Simulation summary

Calculations on one Nb dopant at a first-layer Ti lattice site of the Ti(0001) slab with rev-vdW-DF2 (remark: this method missed its lab check on pure metals; magnetic, but relaxed without spin; reference state: magnetic, but relaxed without spin) yield an impurity segregation energy, E(this site) − E(same site type 4.5 Å deep) of 0.05 eV.
With LAK ΔSCF on r2SCAN geometries, we obtain for a Ga atom (neighbours O at 1.87, 1.90, 1.90, 1.94 and 2.03 Å; nearest metal Ga at 2.88 Å) in amorphous Ga-Zn oxide (Ga:Zn = 2:1) (defect-free, quenched sample 8) (remark: not checked against measurements; a learned potential made the glass) a ΔBE(Ga 2p) relative to the Ga mean in the defect-free film of -0.29 eV.
Calculations on an O atom (bonded to 3 Ga; 3.15 Å from the defect) at an O vacancy (charge 0; the missing O was bonded to 1 Ga and 3 Zn; nearest metals Ga at 1.6 Å, Zn at 1.6 Å, Zn at 2.1 Å, Zn at 2.4 Å and Ga at 3.4 Å) in amorphous 1:3:6 indium-gallium-zinc oxide with LAK on r2SCAN geometries (remark: such values missed their lab check; a learned potential made the glass) yield a ¹⁷O quadrupolar coupling constant C_Q of 4.19 MHz.
With r2SCAN, we obtain for a (211)-oriented surface of cubic strontium oxide (Fm3̄m) (optimized 1×1 slab, 15.8 Å thick, cut between layers with spacing d = 1.05 Å, Sr + O termination at both top and bottom) (remark: may depend on the slab's thickness; may be a surface state) an ionisation potential (vacuum level minus highest occupied level) of 2.16 eV.
With r2SCAN-D4//ωB97X-D3(BJ), we obtain for the gas-phase dissociative electron attachment e⁻ + FeCpMe(CO)2 → FeCp(CO)2 + CH3⁻ (remark: not checked against measurements) a thermodynamic energy threshold E_thr at 0 K of 1.87 eV.
Calculations on a Sn interstitial (Snᵢ) in orthorhombic iridium monosilicide (Pnma) with r2SCAN (remark: not checked against measurements; it pushes an atom of Si off its site) yield a heat of solution of Sn from bulk tin of 2.74 eV.
With RPBE//rev-vdW-DF2, we obtain for the reaction Rh(acac)(cod)* → Rh(acac)* + cod* on Rh(111) precovered with 5.1 H per nm² (1.57 nm² cell, acac: acetylacetonate, cod: 1,5-cyclooctadiene) (remark: the clean surface's value is doubtful; only an estimate, as no saddle converged; it binds differently on the clean surface) a ΔEa,app (covered − clean), with gas-phase reference states of -0.30 eV.
With HISS, we obtain for a H–Ti defect pair (Hᵢ–Ti_Si) in beta-silicon nitride (spin state with total moment 0 μB for defect charge +1 and 1 μB for defect charge 0, metastable form of the defect at charge 0) (remark: such values missed their lab check) an emission linewidth at 0 K for electron capture by the +1 charge state of 0.65 eV and an emission FWHM at 0 K for hole capture in charge state 0 of 0.64 eV.
Calculations on a suspended 2.04 nm diameter [100]-oriented nanowire of cubic iridium (Fm3̄m) (88 atoms per period) with r2SCAN (remark: not checked against measurements) yield an energy per atom relative to the bulk crystal at 0 K of 0.577 eV per atom and an energy relative to bulk, normalised to the nominal surface area (T = 0 K) of 3.30 J/m2.
Calculations on a H–Mg defect pair (Hᵢ–Mg_B) in h-boron nitride (at the measured lattice, charge +1, spin 1/2, about C1 symmetry, nucleus: N with 3 B at 1.44 to 1.46 Å, 2.42 Å from the atom with the most spin) with HSE06 yield a principal component of A(¹⁴N) with the smallest absolute value of 4.38 MHz, a ¹⁴N A-tensor eigenvalue of intermediate magnitude of 4.63 MHz, a ¹⁴N HFC tensor principal value of greatest magnitude of 12.8 MHz and a core spin-polarisation contribution to the ¹⁴N Fermi contact term of -2.58 MHz.
With r2SCAN, we obtain for Pt on Pd's site in amorphous Pd80Si20 (mean over sites) (remark: this method missed its lab check; a learned potential made the glass; sites were chosen for an easy hop of the host's atom) a ΔEa vs Pd self-diffusion, vacancy hop (barrier difference − binding) of 0.09 eV.
Calculations on the etch step (*N)(*O)2SiF + HF(g) + HF(g) → (*N)(*O)SiF2 + *OH + HF(g) (HF breaking the Si-O back bond, with a second HF as the proton's relay) on Si₂N₂O (amorphous, surface groups per nm²: 1.7 NH₂, 3.4 OH, 3.4 NH) (reacting Si with initial Si–F 1.59 Å, Si–O 1.62 and 1.62 Å and Si–N 1.70 Å, 1.62 Å bond cleaved, 1.18 nm² supercell) with HSE06-D3(BJ)//r2SCAN+rVV10 (remark: its edge-sharing tetrahedra may be unusually reactive; one patch of a glass that a learned potential made; one site of one small amorphous model; the surface is metastable, as it has a lower form) yield a calculated band gap Eg of the thin slab after reaction (surface states included, any gas-phase product removed) of 5.32 eV, an E_HOMO of the reacted slab (E_vac = 0, any gas product removed) of -6.70 eV and an E_LUMO − E_vac of the slab (after the step, any gaseous product desorbed) of -1.37 eV.